At the SevenNet-l3i5 (machine-learned potential) level, O3SrTa in No. 140 shows a mean atomic volume of 13.4 Å³/atom.
At the DFT-r2SCAN level, Al2WZn in No. 119 shows a heat of formation of -0.13 eV/atom.